Simulation summary

Q: What does r2SCAN give for a Ga4Co5Mn(0001) slab [R-3m]?
A: The surface energy is 1.62 J/m^2.

Q: What does HSE06 give for WLa6O12 [R-3]?
A: The theoretical E_g is 4.56 eV.